Computed values

With r2SCAN, we obtain for orthorhombic HfSn4O10 (Cmmm, no. 65) a volume of 12 Å³/atom.
Calculations on trigonal V3AuB5 (P-3m1, no. 164) with r2SCAN yield a volume of 9 Å³/atom.
With r²SCAN+rVV10, we obtain for trigonal Si2C2O3F6 (P321, no. 150) a volume of 14 Å³/atom.
Calculations on cubic ScTi6TaN8 (Fm-3m, no. 225) with revTPSS yield a volume of 10 Å³/atom.